Computed values

According to r2SCAN+rVV10//rev-vdW-DF2, the reaction SiHF* → SiF* + H* on Si-terminated NbSi2(10-12) (remark: the same calculation in rev-vdW-DF2 missed its lab check; the surface itself rearranges) has an activation barrier from the adsorbed reactant of 0.08 eV.

At the transition-state theory on r2SCAN+rVV10 level, the reaction [C4H9O3P]H* + RuCp2 → [C4H9O3P]Ru(C5H5)* + CpH (RuCp2 = bis(cyclopentadienyl)ruthenium) at a full inhibitor layer of butylphosphonic acid (bound by BuPO3H2 + OH* → PC4H10O3* + H2O; 3.4 per nm²), less one molecule per cell, on amorphous SiO2 with 4.1 OH per nm² (1.45 nm² cell, gas at 10 Pa) (remark: not checked against measurements; one patch of a glass that a learned potential made; the slab has a lower form; with estimated vibrations) shows a log10 of the rate constant of desorption of the gaseous product in s⁻¹ (250 °C) of 2.5 and a log10 of the reaction probability per collision (250 °C) of -17.0.

At the r2SCAN-D4//ωB97X-D3(BJ) level, the gas-phase ion-pair formation e⁻ + Zn(OH)(hfac) → Zn(hfac)⁺ + OH⁻ + e⁻ (hfac: hexafluoroacetylacetonato) (remark: not checked against measurements) shows a thermochemical threshold energy at 0 K of 10.35 eV.

At the DD-PBE0 level, a V_O+2H complex in a-InGaZnO (In:Ga:Zn = 1:4:1) (remark: a learned potential made the glass; not checked against measurements) shows a standard deviation over sites of the reaction energy per H of filling the vacancy from H2 gas (charge 0 when empty and 0 when filled, Fermi level at the conduction band minimum) of 0.25 eV and a standard deviation over sites of the reaction energy per H of filling the vacancy from H2 gas (charge +2 when empty and 0 when filled, Fermi level at the conduction band minimum) of 0.23 eV.

According to one-shot HSE06 on r2SCAN+rVV10 orbitals and geometries, a vacuum-separated Hf<sub>0.5</sub>Zr<sub>0.5</sub>O<sub>2</sub> (101) slab containing 8 cation planes and constructed from the non-centrosymmetric orthorhombic structure (space group Pca2_1) (polar axis: c, ordering: alternate Hf and Zr planes, adsorbates per 37 Å²: 2 OH⁻ on positive face, 2 H⁺ on negative face) (remark: not checked against measurements; it may have no barrier to the lower form; sensitive to the arrangement of H; only metastable) has a change in ionisation energy from the bare film (from the bulk band edge, mean of both faces) of -1.08 eV.

At the ωB97M-V//PBE0-D3(BJ) level, the gas-phase reaction Ti(CH3)2Cp2 → TiCp2 + C2H6 (remark: this method missed its lab check on main-group barriers; the products need a change of spin) shows an activation enthalpy at 298 K (one step) of 157.2 kJ/mol.

According to PBE0-D3(BJ)//ωB97X-D3(BJ), the gas-phase reaction WCl5 + SiH(NH2)3 → WHCl4 + SiCl(NH2)3 (second reactant: a molecular model of a hydride on nitride; surface modeled: silicon nitride) (remark: not checked against measurements; strong spin-orbit coupling is left out) has a reaction enthalpy at 298 K of -31.4 kJ/mol.

At the r2SCAN+rVV10//rev-vdW-DF2 level, the reaction Al(acac)(CH3)2* → Al(CH3)2* + acac* on Al-terminated RuAl(100) (acac: acetylacetonate) (remark: the same calculation in rev-vdW-DF2 missed its lab check; DFT didn't follow the whole path) shows an activation barrier from the adsorbed reactant of 2.16 eV and an energy of the transition state relative to the gas-phase reactant of -0.50 eV.